SnC (tin carbide) (space group P6₃mc, no. 186), neutral vacancy on the C sublattice (V(C)) (site 2 of 2), 32-atom cell, Sn-rich
functional: PBE+D3(BJ)
remark: doubtful: it includes the strain energy of another functional's geometry
defect formation energy: 1.71 eV

wurtzite ZnSe (space group P63mc), (11-20) surface, 4.0 Å film
functional: PBEsol
calculated band gap: 2.76 eV
experiment: bulk ZnSe (wurtzite, P63mc): band gap 2.8 eV (300 K, direct)

Al₆WNb (space group P4/mmm, no. 123), neutral vacancy on the Al sublattice (V(Al)) (next to 8 Al, 2 Nb and 2 W), 32-atom cell
functional: MS2
density of states within about 0.4 eV of the Fermi level: 0.276 states/eV per atom

Ga₆As₂PSb₃ (space group P31m, no. 157)
functional: r²SCAN
density: 5.274 g/cm³
mean distance to the nearest neighbour: 2.473 Å
lattice constant a: 7.162 Å
lattice constant c: 6.836 Å
mean distance from As to its 4 nearest neighbours: 2.517 Å
mean distance from P to its 4 nearest neighbours: 2.424 Å